Formula; Symmetry; Theory; Unscreened plasma energy of free electrons [eV]; Least unscreened plasma energy over polarisations [eV]; Plasmonic quality −ε1/ε2 at 633 nm; Sunlight absorbed by an opaque piece [%]; Daylight through a 10 nm film [%]; Width of hyperbolic range [eV]
MgPd2Zn; P4/mmm, No. 123; r2SCAN; 6.33; 5.49; 0.73; 30; 36; 0.00